## (110) surface of niobium carrying 7.3 F per nm² on the terrace, etch step *NbF4 + *F → NbF5(g) (the Nb is an adatom, and takes F from the terrace), 1.23 nm² cell
r²SCAN+rVV10 results
Bader charge of the reacting F at the TS: -0.77 e

## a-InGaZnO4 at a low density of 5.24 g/cm³, In atom (with a share of the trapped electrons; neighbours O at 2.09, 2.18, 2.19 and 2.19 Å; nearest metal In at 2.86 Å; 2.59 Å from the defect) at interstitial H (charge -1; as a hydroxyl; nearest metals In at 2.6 Å, Zn at 2.6 Å, Ga at 3.0 Å, Ga at 3.0 Å and Ga at 3.1 Å)
LAK on r²SCAN geometries results
remark: such values missed their lab check, which had only other elements; a learned potential made the glass; metals trap two of the electrons, and in HSE06 such forms are almost never as stable as charge +1
¹¹⁵In quadrupole coupling C_Q (eQV_zz/h): 124 MHz
electric field gradient asymmetry parameter: 0.08

## amorphous In-Ga-O with In:Ga = 3:1, O atom (bonded to 3 In; 2.87 Å from the defect) at an O vacancy holding two H (charge 0; as two H on metals; the missing O was bonded to 1 In and 2 Ga; nearest metals Ga at 1.8 Å, In at 2.2 Å, Ga at 2.5 Å, Ga at 2.9 Å and Ga at 3.5 Å)
LAK on r²SCAN geometries results
remark: such values missed their lab check; a learned potential made the glass
C_Q (e²qQ/h) of ¹⁷O: 4.47 MHz

## missing O atom near the interface of noncrystalline Al2O3 with the β-Ga2O3(-201) surface, 1.0 Å into the amorphous Al2O3 from interface 2, at a site bonded to 3 Al
HSE06 results
remark: one site in one model; one charge is only metastable; a lower structure may be missing; this method missed its lab check
charge transition level (CTL) +2/+1 with the β-Ga2O3 VBM set to zero: 5.06 eV
transition level below conduction band of β-Ga2O3 (+2/+1): -0.87 eV
E_t − E_v (+2/+1), a-Al2O3: 4.35 eV
depth of the (+2/+1) defect level below the conduction band edge of amorphous Al2O3: 1.09 eV
charge transition level (CTL) +2/0 with the β-Ga2O3 VBM set to zero: 4.54 eV
transition level below conduction band of β-Ga2O3 (+2/0): -0.35 eV

## amorphous oxide with a metal composition of In:Ga:Zn = 2:1:3, In atom (with a share of the trapped electrons; neighbours O at 2.08, 2.21, 2.26, 2.28 and 2.37 Å; nearest metal Ga at 2.80 Å; 1.86 Å from the defect) at an O vacancy (charge 0; the missing O was bonded to 1 In, 1 Ga and 2 Zn; nearest metals Ga at 1.7 Å, In at 1.9 Å, Zn at 2.0 Å, Zn at 2.6 Å and Ga at 2.8 Å)
HSE06 on r²SCAN geometries results
remark: such values missed their lab check, which had only other elements; a learned potential made the glass; it may ionize in a larger cell
¹¹⁵In quadrupole coupling C_Q (eQV_zz/h): -258 MHz
electric field gradient asymmetry parameter: 0.15

## reaction Si(CH3)(N(C(CH3)(NCH3))(CH3))* → SiN(C(CH3)(NCH3))(CH3)* + CH3* on Ru(0001)
harmonic transition-state theory on rev-vdW-DF2 results
remark: this method missed its lab check on barriers
log10 k_f(200 °C) in s⁻¹: -0.6
log10 k_f(300 °C) in s⁻¹: 1.8
log10 k_f(400 °C) in s⁻¹: 3.4
common logarithm of the rate constant of the back reaction in s⁻¹ per site, at 300 °C and unit coverages: 4.0

## intermediate in the aqueous cleavage of the Si-C bond of Si(CH3)3-CH3 (a cluster model of a low-k organosilicate) by acid hydrolysis with H3O⁺, 3 further explicit waters, etchant at 1 mol/L, dissociative path; at this point: with the bond broken and nothing in its place
ωB97M-V/SMD//B3LYP-D4 results
Wiberg bond index of the Si–C bond to the leaving group: 0.15
charge of the central Si in Knizia's intrinsic atomic orbital scheme: 1.57 e
q_IAO(leaving C): -0.64 e

## LiAg2Al [Fm-3m], r2SCAN structure
r²SCAN+SOC results
ρ₀λ figure of merit in the constant-mean-free-path approximation: 8.80 ×10⁻¹⁶ Ω m²

## amorphous oxide with a metal composition of In:Ga:Zn = 4:2:3, O atom (bonded to 3 In and 1 Zn; 3.77 Å from the defect) at interstitial H (charge -1; as a hydroxyl; nearest metals Zn at 2.7 Å, Ga at 2.7 Å, Zn at 2.7 Å, In at 2.8 Å and In at 3.0 Å)
r2SCAN results
remark: not checked against measurements; a learned potential made the glass; metals trap two of the electrons, and in HSE06 such forms are almost never as stable as charge +1; includes a lasting rearrangement of the glass; without the cell's charged background, about 0.2 eV higher per unit of positive charge; with the core hole its sign may differ
initial-state O 1s core-level shift (CLS) from the mean O binding energy in the defect-free film: -0.30 eV
ΔE_B(O 1s, initial state) with respect to the same site in the defect-free cell: -0.11 eV

## electron-induced loss of a singly charged fluorine cation from gas-phase MnF4 leaving neutral MnF3 and 2 free electrons
B2GP-PLYP-D3(BJ)//ωB97X-D3(BJ) results
remark: not checked against measurements
thermochemical reaction threshold ΔE(0 K): 19.66 eV

## wurtzite ZnO(0001) with a bridging hydroxyl coverage of 5.6 OH/nm², reaction O-H* + O-GaEt2* → (O)2GaEt* + C2H6 (later ligand exchange; following O-H* + GaEt3 → O-GaEt2* + C2H6; the grafted Ga is bonded to one O and one OH of the surface), 1.08 nm² cell
rev-vdW-DF2//r²SCAN+rVV10 results
remark: r2SCAN+rVV10 missed its lab check on barriers; may be largely strain; the polar slab has an unscreened field
activation energy: 1.25 eV
E_a,rev (from adsorbed products): 0.82 eV

## wurtzite GaN [P63mc], Pb on Ga's site
r2SCAN results
remark: this charge state isn't settled
nearest-neighbour Pb–N distance, charge state -1: 2.26 Å
Δr(Pb) from the lattice site, q = -1: 0.17 Å

## gas-phase reaction SeHBr → Se + HBr
ωB97M-V//PBE0-D3(BJ) results
remark: not checked against measurements
ΔrH(298 K): 153.3 kJ mol⁻¹
Δ_rG (298 K, 1 bar): 123 kJ mol⁻¹
Δ_rG (500 K, 1 bar): 103 kJ mol⁻¹
Δ_rG (700 K, 1 bar): 82 kJ mol⁻¹

## glassy SiO2 of low density, one CH4 molecule, at one cell's bottleneck, in a ring of 9 Si and 9 O atoms, centred 2.62 Å from the nearest atom of the undisturbed glass, closest contact H to O 2.24 Å
rev-vdW-DF2 on r²SCAN+rVV10 geometries results
remark: not checked against measurements; the glass is a bond-switching model
energy barrier for permeation from the gas phase to the highest saddle point on the most favourable path through the glass: 0.07 eV
bottleneck energy of the easiest diffusion path through the glass, relative to the most stable site: 0.36 eV

## the gas-phase reaction BCl3(AsH3) → BCl3 + AsH3
CCSD(T)//PBE0-D3(BJ) results
bond dissociation enthalpy at 298 K: -6.5 kJ mol⁻¹

## LuOs3B2 [P6/mmm], r2SCAN structure
r²SCAN+SOC + Boltzmann transport with a constant mean free path results
remark: the same calculation in r2SCAN missed its lab check; the mean Hall coefficient's sign depends on the scattering that is assumed
295 K ordinary Hall coeff. (low field, B along a, − for electrons, + for holes): 0.882 ×10⁻¹⁰ m³/C
low-field ordinary R_H (295 K, H ∥ c): 1.02 ×10⁻¹⁰ m³/C
directionally averaged low-field Hall coefficient R_0 at T = 295 K: 0.929 ×10⁻¹⁰ m³/C

## polar orthorhombic hafnia [Pca21], aluminum on the hafnium site
HSE06 results
nearest-neighbour Al–O distance, charge state +1: 1.82 Å
Δr(Al) from the lattice site, q = +1: 0.44 Å
nearest-neighbour Al–O distance, charge state -1: 1.90 Å
Δr(Al) from the lattice site, q = -1: 0.26 Å

## gaseous Fe(CO)4, name: tetracarbonyliron
PBE0-D3(BJ)//ωB97X-D3(BJ) results
remark: a ground state's spin is unsure
adiabatic ionization energy: 7.29 eV

## [Fe(C2H2O2S)(H2O)4]⁺ in aqueous solution, octahedral, sextet, ligand bound by 1 carboxyl O and 1 thiol S; ligand, in any protonation state: thioglycolate
B3LYP-D4/C-PCM with 12 explicit outer waters results
remark: a ligand is largely a radical, so the oxidation state is only formal
⟨r(Fe–O_carboxyl)⟩: 2.000 Å
mean bond length from Fe to the ligand's thiol S: 2.363 Å
d_avg(Fe–OH₂): 2.088 Å
hydrogen-bond number N_HB (donor: solute, acceptor: outer waters): 8
no. of H-bonds accepted from outer H₂O: 3

## one W atom on a free-standing octahedral (1T) TiS2 monolayer missing one S atom from the upper face and a nearest S atom from the lower face
RPBE on r²SCAN+rVV10 geometries results
remark: the same calculation in r2SCAN+rVV10 missed its lab check; the empty opening is metastable; a lower state that displaces an atom of the sheet isn't counted
E_sheet + E_free atom − E_sheet+atom at the most stable site: 5.44 eV
energy of the most strongly bound site measured from the adatom state on the pristine sheet: -0.39 eV

## bare Cu(111), one impact of a neutral 5 eV Cl atom, incident along the normal, aimed at a point 0.1 Å from the highest Cu atom, on a line that passes 0.10 Å from Cu at the top and 1.36 Å from Cu 2.1 Å below the top, slab at 0 K, depths below the host's highest atom, negative above it
r²SCAN molecular dynamics results
remark: the total energy wasn't well conserved; one trajectory, not a mean
instantaneous projectile kinetic energy (t = 102.3 fs): 0.36 eV
instantaneous projectile kinetic energy (t = 142.5 fs): 0.41 eV
instantaneous projectile kinetic energy (t = 172.9 fs): 1.07 eV
instantaneous projectile kinetic energy (t = 198.4 fs): 0.56 eV
instantaneous projectile kinetic energy (t = 242.8 fs): 0.28 eV
instantaneous projectile kinetic energy (t = 283 fs): 0.44 eV

## elementary step *Mo(CH3C(CH2)(CH3)N)((CH3)3CN) → *Mo((CH3)3CN) + *CH3C(CH2)(CH3)N over Mo(110)
harmonic transition-state theory on rev-vdW-DF2 results
remark: this method missed its lab check on barriers; a bond is so stretched that an adsorbate may be little more than its pieces; a ligand is bound by another atom than usual; the saddle has no imaginary mode on a rigid slab; the barrier may be too low, as DFT didn't follow the whole path
common logarithm of the rate constant of the back reaction in s⁻¹ per site, at 300 °C and unit coverages: 6.1

## YNiAl4 [Cmcm], r2SCAN structure, axes a < c < b
PBEsol results
areal ballistic conductance for transport normal to the (001) plane: 0.477 ×10¹⁵ S/m²
areal ballistic conductance for transport normal to the (100) plane: 0.540 ×10¹⁵ S/m²
areal ballistic conductance for transport normal to the (010) plane: 0.310 ×10¹⁵ S/m²
areal ballistic conductance for transport normal to the (110) plane: 0.527 ×10¹⁵ S/m²
areal ballistic conductance for transport normal to the (101) plane: 0.528 ×10¹⁵ S/m²
areal ballistic conductance for transport normal to the (011) plane: 0.450 ×10¹⁵ S/m²

## oxidation of the Si–H bond in the SiGe cluster model SiH(GeH3)F–H by H2O2 in aqueous solution, 3 further explicit waters, etchant at 1 mol/L, multistep oxidation
ωB97M-V/SMD//B3LYP-D4 results
remark: this method missed its lab check; the change with temperature is unreliable
Gibbs free energy of activation ΔG‡ at 80 °C for the greatest climb from the reactants or any previously reached minimum: 113.9 kJ mol⁻¹
decadic logarithm of the Eyring–Polanyi rate per bond in s⁻¹ at 80 °C with etchant at 1 mol dm⁻³: -4.0